Simulation summary

When VRu3 in Pm-3m is calculated with PET-OMat-S (machine-learned potential), the bulk modulus is 259 GPa.

We ran PET-OMat-S (machine-learned potential) on Ba4Pd4Li3AuZn4 in R3m and found that its bulk modulus is 37 GPa.

We ran PBEsol on Ir4SiGe in Pmn21 (at the lattice parameters of Co4SiGe) and found that its bulk modulus is 876 GPa.

When WMoIrRh in Pmmm is calculated with rev-vdW-DF2, the bulk modulus is 320 GPa.

We ran rVV10 on C6H8N2O2Se in P21/c and found that its bulk modulus is 17 GPa.

When Ba4RuAu in C2/m is calculated with r²SCAN, the bulk modulus is 11 GPa.

We ran r²SCAN on Ni3Bi in I4/mmm and found that its bulk modulus is 157 GPa.

We ran PET-MAD-S 1.6 (machine-learned potential) on Ga3Al5N7P in P3m1 and found that its bulk modulus is 171 GPa.